First-principles data

When rhombohedral Ti₂CoAl₃ (R-3m, #166) (P = 4 GPa) is calculated with optB88-vdW, the electronic density of states near the Fermi level (within about 0.2 eV) is 1.013 states/eV per atom. When tetragonal IrPt₃ (P4/mmm, #123) is calculated with DFT-r2SCAN, the electronic density of states near the Fermi level (within about 0.2 eV) is 1.528 states/eV per atom, the Drude plasma energy ħω_p averaged over directions is 7.222 eV, the free-carrier plasma energy in the ab plane is 7.605 eV, the Drude plasma frequency for light polarized along c is 6.387 eV, the product of resistivity and electron mean free path, averaged over directions is 4.769 10⁻¹⁶ Ω m² and the basal-plane ρλ is 4.298 10⁻¹⁶ Ω m². When rhombohedral SnP₃ (R-3m, #166) is calculated with r2SCAN+rVV10, the electronic density of states near the Fermi level (within about 0.2 eV) is 0.211 states/eV per atom. We ran DFT-PBEsol on Li3Ga (Fm-3m) and found that its electronic density of states near the Fermi level (within about 0.2 eV) is 0.393 states/eV per atom and its average Fermi velocity is 8.137 10⁵ m/s. When monoclinic Zr₂NbC₂ (C2/c, #15) is calculated with r2SCAN+SOC, the electronic density of states near the Fermi level (within about 0.2 eV) is 0.395 states/eV per atom. When orthorhombic VAl (Cmmm, #65) is calculated with DFT-PBEsol, the electronic density of states near the Fermi level (within about 0.2 eV) is 0.606 states/eV per atom, the average Fermi velocity is 3.645 10⁵ m/s, the Drude plasma energy ħω_p averaged over directions is 4.681 eV and the product of resistivity and electron mean free path, averaged over directions is 10.96 10⁻¹⁶ Ω m². In experiments on unstrained MnRh (tetragonal CuAu (L1_0) type, P4/mmm), the ordered moment is 2.3 μB (for Mn, 77 K, neutron diffraction). When CsCl-type MnRh (+2.4% (110) biaxial strain, out-of-plane dimension fixed) is calculated with SCAN+rVV10, the electronic density of states near the Fermi level (within about 0.2 eV) is 0.921 states/eV per atom, the average Fermi velocity is 3.809 10⁵ m/s, the spin polarization P close to the Fermi level is 62.60 %, the largest local magnetic moment (spin contribution) is 3.791 Bohr magnetons, the E_strain is 24.00 meV/atom and the mean in-plane stress σ∥ (positive = tensile) is 9.805 GPa. We ran DFT-PBEsol on monoclinic Sn₄PbGeSi₂ (Cm, #8) and found that its electronic density of states near the Fermi level (within about 0.2 eV) is 0.122 states/eV per atom. We ran DFT-PBEsol on cubic In₃BN₄ (P-43m, #215) (P = 3 GPa) and found that its electronic density of states near the Fermi level (within about 0.2 eV) is 0.042 states/eV per atom. When LaNiO2 (P4/mmm) (-0.8% biaxial strain in the (001) plane) is calculated with DFT-HSE06, the electronic density of states near the Fermi level (within about 0.2 eV) is 0.068 states/eV per atom, the spin polarization P close to the Fermi level is 65.57 % and the largest local magnetic moment (spin contribution) is 1.007 Bohr magnetons. When 1T-TiTe₂ (P-3m1, #164) ([1-100], [11-20] shear strain component = +4.5%) is calculated with HSE06+D3(BJ), the electronic density of states near the Fermi level (within about 0.2 eV) is 0.320 states/eV per atom, the average Fermi velocity is 5.373 10⁵ m/s, the E_strain is 6.395 meV/atom and the shear stress τ is 1.840 GPa. When Ba2P (I4/mmm) (on the lattice of Ba2As) is calculated with DFT-PBEsol, the electronic density of states near the Fermi level (within about 0.2 eV) is 0.612 states/eV per atom. When CaAuCu4 (F-43m) is calculated with HISS+SOC, the electronic density of states near the Fermi level (within about 0.2 eV) is 0.331 states/eV per atom. When tetragonal Ba₃CaMg₂ (P4/mmm, #123) is calculated with DFT (LDA), the electronic density of states near the Fermi level (within about 0.2 eV) is 1.115 states/eV per atom. We ran revTPSS on B20 NiSi (P2₁3, #198) and found that its electronic density of states near the Fermi level (within about 0.2 eV) is 0.330 states/eV per atom. When tetragonal PtGaSi (P4/nmm, #129) is calculated with TASK, the electronic density of states near the Fermi level (within about 0.2 eV) is 0.283 states/eV per atom.